First-principles data

With PBEsol, we obtain for InGa₂P₂Sb in I4̄m2, #119 (on the lattice of InGa2As2Sb) a computed band gap of 0.00 eV. With Tersoff (force field), we obtain for α-quartz SiO2 in P3221 (+2.4% biaxial strain in the (0001) plane) an energy relative to the unstrained cell of 5.173 meV/atom and a mean in-plane stress, positive in tension of 2.517 GPa.